Computed values

* Pb3Sn2Se5 (space group No. 139), biaxial ε∥ = -0.5%, (001) plane: r2SCAN E_strain 0.683 meV per atom, average in-plane stress (σxx + σyy)/2 (tensile > 0) -0.702 GPa
* Hf2ZrSn2Se10 (space group No. 164), biaxial ε∥ = +2%, (0001) plane: rev-vdW-DF2 E_strain 7.591 meV per atom, average in-plane stress (σxx + σyy)/2 (tensile > 0) 2.338 GPa
* tetragonal KNbO3, under +5.4% shear between [110] and [001]: vdW-DF2 E_strain 7.218 meV per atom, shearing stress (τ) 3.723 GPa
* VW3 (space group Immm), -2.4% biaxial strain in the (010) plane: SevenNet-l3i5 (machine-learned potential) E_strain 19.15 meV per atom, average in-plane stress (σxx + σyy)/2 (tensile > 0) -8.481 GPa
* In4Ga2AlAs7 (space group No. 5), biaxial ε∥ = +1.6%, (001) plane: r2SCAN E_strain 4.586 meV per atom, average in-plane stress (σxx + σyy)/2 (tensile > 0) 1.776 GPa
* CH7N7O4 (space group No. 7), +1.5% (001) biaxial strain, out-of-plane dimension fixed: rVV10 E_strain 0.511 meV per atom, average in-plane stress (σxx + σyy)/2 (tensile > 0) 0.561 GPa
* HfRh4In2Si (space group No. 123), biaxial ε∥ = +2%, (001) plane: r²SCAN+SOC (remark: doubtful) E_strain 6.841 meV per atom
* Cs3RbSn4Bi4 (space group No. 8), -4.5% axial strain along [001] at fixed cross-section: PET-OMat-S (machine-learned potential) E_strain 7.475 meV per atom, σ (uniaxial, tension positive) -1.274 GPa
* SnSe2 (space group No. 166), +2% strain applied along the [11-20] axis: r²SCAN+D3(BJ) E_strain 3.075 meV per atom, σ (uniaxial, tension positive) 1.829 GPa
* VCoGe2 (space group No. 129), +1% (001) biaxial strain, out-of-plane dimension fixed: SevenNet-l3i5 (machine-learned potential) E_strain 2.537 meV per atom, average in-plane stress (σxx + σyy)/2 (tensile > 0) 2.818 GPa
* Ti2Pt3 (space group No. 63), +0.8% strain applied along the [001] axis: MEAM (force field) E_strain 0.759 meV per atom, σ (uniaxial, tension positive) 1.961 GPa
* Sr3Mg2Ag2Bi4 (space group No. 164), +2.4% (0001) biaxial strain, out-of-plane dimension fixed: PET-OMat-S (machine-learned potential) E_strain 10.83 meV per atom, average in-plane stress (σxx + σyy)/2 (tensile > 0) 2.101 GPa
* ordered W0.75Mo0.25O3 (space group No. 25), biaxial ε∥ = -1%, (010) plane: SevenNet-l3i5 (machine-learned potential) E_strain 2.109 meV per atom, average in-plane stress (σxx + σyy)/2 (tensile > 0) -2.382 GPa
* Zn3STe2 (space group No. 156), +1% axial strain along [1-100] at fixed cross-section: PBEsol E_strain 0.540 meV per atom, σ (uniaxial, tension positive) 0.871 GPa
* Nb3TaVN5 (space group No. 8), +2% (001) biaxial strain, out-of-plane dimension fixed: PBEsol E_strain 19.52 meV per atom, average in-plane stress (σxx + σyy)/2 (tensile > 0) 14.93 GPa
* HgZn3STe3 (space group No. 160), +1.5% (0001) biaxial strain, out-of-plane dimension fixed: r2SCAN E_strain 4.129 meV per atom, average in-plane stress (σxx + σyy)/2 (tensile > 0) 1.609 GPa
* AgAuCl4 (space group No. 12), +4.5% axial strain along [001] at fixed cross-section: r²SCAN+D3(BJ) E_strain 5.218 meV per atom, σ (uniaxial, tension positive) 1.509 GPa
* rutile SnO2 (space group P42/mnm), -1.5% biaxial strain in the (100) plane: MACE-MPA-0 (machine-learned potential) E_strain 4.482 meV per atom, average in-plane stress (σxx + σyy)/2 (tensile > 0) -3.827 GPa
* SnGe4Se3Te2 (space group No. 107), biaxial ε∥ = +2%, (110) plane: MACE-MPA-0 (machine-learned potential) E_strain 6.505 meV per atom, average in-plane stress (σxx + σyy)/2 (tensile > 0) 1.886 GPa
* CuO2F (space group C2221), -3% biaxial strain in the (001) plane: r²SCAN+D3(BJ) (remark: doubtful) E_strain 9.961 meV per atom
* Ag2CaSiS4 (space group No. 31), biaxial ε∥ = -1.5%, (001) plane: SevenNet-0 (machine-learned potential) E_strain 1.720 meV per atom, average in-plane stress (σxx + σyy)/2 (tensile > 0) -0.760 GPa
* Ta2Ru4CoNi (space group No. 123), -1% strain applied along the [001] axis: CHGNet 0.3.0 (machine-learned potential) (remark: doubtful: it relaxed to a cell whose proportions differ from the given one's by over 8%) E_strain 0.156 meV per atom, σ (uniaxial, tension positive) -0.365 GPa
* gamma-Ti3O5, under +3% shear between [010] and [100]: r2SCAN E_strain 2.547 meV per atom, shearing stress (τ) 2.450 GPa
* rock-salt RbF (space group No. 225), +2% strain applied along the [001] axis: PBEsol E_strain 1.110 meV per atom, σ (uniaxial, tension positive) 0.981 GPa
* Bi3SbSeTe5 (space group No. 6), biaxial ε∥ = -0.5%, (001) plane: r²SCAN+D3(BJ) E_strain 0.388 meV per atom, average in-plane stress (σxx + σyy)/2 (tensile > 0) -0.360 GPa
* Ge2N2O (space group No. 36), +1.5% strain applied along the [100] axis: PET-MAD-S 1.6 (machine-learned potential) E_strain 1.584 meV per atom, σ (uniaxial, tension positive) 2.475 GPa
* NpO2F2 (space group No. 166), +3% strain applied along the [11-20] axis: rVV10 (remark: doubtful) E_strain 5.067 meV per atom
* Bi2Ge3O9 (space group No. 176), +1.5% (0001) biaxial strain, out-of-plane dimension fixed: PET-OMat-S+D3(BJ) (machine-learned potential) E_strain 2.577 meV per atom, average in-plane stress (σxx + σyy)/2 (tensile > 0) 1.738 GPa
* LiAg2TaSe4 (space group No. 82), -4.5% axial strain along [100] at fixed cross-section: SG4 E_strain 8.851 meV per atom, σ (uniaxial, tension positive) -2.472 GPa
* orthorhombic tridymite (SiO2) (space group No. 20), biaxial ε∥ = +1.6%, (010) plane: MACE-MPA-0 (machine-learned potential) E_strain 1.374 meV per atom, average in-plane stress (σxx + σyy)/2 (tensile > 0) 0.822 GPa
* Ge3Sn3Si2 (space group Cm), +1% biaxial strain in the (001) plane: GFN1-xTB (tight binding) E_strain 1.346 meV per atom, average in-plane stress (σxx + σyy)/2 (tensile > 0) 0.807 GPa
* C2H8ClN5O (space group No. 2), -1.5% strain applied along the [001] axis: r²SCAN+D3(BJ) E_strain 0.269 meV per atom, σ (uniaxial, tension positive) -0.620 GPa